Calculated properties

crystal & space group & method & result & measured \\
\hline
Co1 Pd3 S1 & No. 167 & r2SCAN meta-GGA & magnetization M 0.00 μB per atom & - \\
Al1 Mn6 W1 & No. 47 & r2SCAN meta-GGA & ΔH$_{f}$ 0.01 eV atom⁻¹ & - \\
Fe1 In2 Mn1 O6 & No. 14 & r2SCAN meta-GGA & magnetization M 0.00 μB per atom & - \\
Hf1 N1 & No. 166 & r2SCAN meta-GGA & modulus of rigidity (G) 177 GPa; Young's modulus of elasticity 438 GPa & Hf1 N1 (Fm-3m): Young's modulus 420 GPa (ceramic, 298 K, stoichiometric, porosity unknown); Hf1 N1 (cubic, Fm-3m): shear modulus 202 GPa \\
Be2AlPN4 & Pc & r2SCAN+rVV10 & magnetization M 0.00 μB per atom & - \\
SiSb4 & P21/m & r2SCAN+rVV10 & ΔH$_{f}$ 0.05 eV atom⁻¹ & - \\
VWN3 & Pmc21 & r2SCAN+rVV10 & cell volume per atom 9.6 Å³/atom & - \\
C2 Nb7 & No. 139 & r2SCAN meta-GGA & magnetization M 0.00 μB per atom & - \\